First-principles data

When a (11-20)-oriented GaAl2SbAs2 surface (P3m1) (4.2 Å thin film) is calculated with PBE, the valence band maximum below the vacuum level is 5.3 eV.